First-principles data

Zn$_{7}$MgS$_{8}$ [Pm, #6] by PBE -> conduction-band effective mass 0.19 m0
K$_{2}$ClBr [P4/mmm, #123] by PBE+D3 -> conduction-band effective mass 0.42 m0